{"compound": "GaN in the flat-layer P6_3/mmc-type hexagonal structure (planarity imposed), 8.33% of cation sites occupied by Yb", "system": "stress-free, one quasi-random Ga44Yb4N48 cell", "method": "r²SCAN+rVV10", "Q_Bader(Ga), mean [e]": 1.69, "Q_Bader(Yb), mean [e]": 1.95, "Q_Bader(N), mean [e]": -1.71}
{"compound": "β-Si₃N₄(0001) surface with 6.0 NH₂ groups and 6.0 NH groups per nm²", "system": "etch step (*N)2(*NH)GeF + HF(g) → (*N)2GeF2···*NH2 (HF adding across the Ge-N back bond (to *NH); Ge in place of the reacting Si atom), 1.50 nm² cell", "method": "RPBE//r²SCAN+rVV10", "remark": "r2SCAN+rVV10 missed its lab check on barriers; a higher saddle may lie on the way", "forward barrier from the adsorbed state [eV]": 1.33, "transition-state energy relative to the separated reactants [eV]": 0.84, "Ea,rev [eV]": 0.39}
{"compound": "gas-phase dissociation Mo(NtBu)(OH) → Mo(NtBu) + OH", "method": "B2GP-PLYP-D3(BJ)//ωB97X-D3(BJ)", "remark": "not checked against measurements; a ground state's spin is unsure; spin-contaminated", "ΔE_diss(0 K) [eV]": 5.12}
{"compound": "amorphous InGaZnO4 (cooled at 270 K/ps)", "system": "O atom (bonded to 1 In, 1 Ga and 2 Zn; to 2 In and 2 Zn without the defect; 1.84 Å from the defect) at an O vacancy holding one H (charge +1; as H on metal; the missing O was bonded to 1 In, 1 Ga and 2 Zn; nearest metals Ga at 1.9 Å, In at 2.2 Å, Zn at 2.3 Å, Zn at 2.5 Å and Zn at 3.6 Å)", "method": "HSE06 on r²SCAN geometries", "remark": "such values missed their lab check; a learned potential made the glass; includes a lasting rearrangement of the glass; the sign means little, as η is near 1", "C_Q(¹⁷O) [MHz]": -2.78}
{"compound": "Si-doped m-HfO₂ (P21/c), 6.25 cat% Si", "system": "clamped to the polar phase's (001) plane at -3% biaxial strain, in its own lowest orientation, one quasi-random Hf30Si2O64 cell", "method": "r²SCAN+rVV10", "mass density [g/cm³]": 10.157, "effective frequency of the polar lattice vibrations [1/cm]": 356}
{"compound": "clean (100) surface of copper", "system": "reaction BuSH → SBu* + H* (by S-H scission; BuSH = butanethiol), 1.01 nm² cell, gas at 10 Pa", "method": "transition-state theory on r²SCAN+rVV10", "remark": "this method missed its lab check on sticking probabilities; assumes that the H is carried off", "log10 of net reaction events per site per second at 150 °C, disregarding competing reactions": 4.4, "log10 of net reaction events per site per second at 250 °C, disregarding competing reactions": 4.4, "log10 of net reaction events per site per second at 350 °C, disregarding competing reactions": 4.3, "log10 of net reaction events per site per second at 450 °C, disregarding competing reactions": 4.3}
{"compound": "fluorinated α-Al2O3(1-102), with 8.2 terminal F and 8.2 bridging F per nm²", "system": "etch step *AlF3 + HF(g) → *AlF3-F + H (on 1 O) (HF splitting its H-F bond), 1.22 nm² cell", "method": "r²SCAN+rVV10", "remark": "the saddle covers only a later part of the step; the surface is metastable, as it has a lower form", "Al-F distance at the transition state (a bond that the reaction forms) [Å]": 1.74, "fluorine–hydrogen separation in the transition state for the bond that breaks [Å]": 1.08, "TS imag. freq. (lower limit) [1/cm]": 651}
{"compound": "amorphous Ta2O5 with 4.7 OH per nm²", "system": "pyridine adsorbed, 1.27 nm² cell", "method": "optB88-vdW//r²SCAN+rVV10", "remark": "not checked against measurements; one patch of a glass that a learned potential made; the slab has a lower form", "non-dissociative adsorption energy (negative if bound) [eV]": -1.52}
{"compound": "Si₂N₂O glass", "system": "reaction Si-O + HCl → Si-Cl + H-O of one molecule with one Si-O bond, at the bond with the lowest transition state found", "method": "r²SCAN+rVV10", "remark": "barely checked against measurements; a learned potential made the glass; probably about 0.2 eV too low, to judge by coupled cluster on molecules; the molecule may have easier ways to react; the attacked bond doesn't fully break", "barrier height from the molecule's lowest-energy configuration adjacent to the bond [eV]": 0.39}
{"compound": "pristine iridium (111) substrate", "system": "surface Ir atom (bonded to 9 Ir, and to C of the adsorbate; 0.1 Å above the adsorbate-free surface's top heavy atom) beside intact adsorbed CoCp(CO)2, coverage 0.98 per nm²", "method": "RPBE ΔSCF on r²SCAN+rVV10 geometries", "remark": "its lab check passed, but had no case like this; partly dissociated, with a bond stretched by over 18%; at best metastable, as a reacted form is lower", "EB(Ir 4f7/2) (EF = 0, calibrated to one experimental line) [eV]": 60.39, "Ir 4f7/2 binding energy shift relative to the substrate peak [eV]": -0.42}
{"compound": "a-In–Ga–Zn–O with cation ratio In:Ga:Zn = 5:1:3", "system": "In atom (neighbours O at 2.03, 2.03, 2.09, 2.34 and 2.40 Å; nearest metal Ga at 3.03 Å; 3.08 Å from the defect) at interstitial H (charge +1; as a hydroxyl; nearest metals Zn at 2.4 Å, In at 2.7 Å, In at 2.9 Å, In at 2.9 Å and In at 2.9 Å)", "method": "r²SCAN ΔSCF", "remark": "not checked against measurements; a learned potential made the glass; includes a lasting rearrangement of the glass; without the cell's charged background, about 0.2 eV higher per unit of positive charge", "indium 3d core-level binding energy minus its mean value in the film without defects [eV]": 0.23}
{"compound": "CH₂CCHCCH_ad → CH₂CCHC_ad + CH_ad on NiSi(010) (Ni/Si-term., b < a < c)", "method": "optB88-vdW//rev-vdW-DF2", "remark": "not checked against measurements", "reaction energy with each species adsorbed separately [eV]": 0.13}